First-principles data

With hybrid DFT (HSE06), we obtain for orthorhombic Ir3Nb2 (space group Immm) a calculated band gap of 0.00 eV.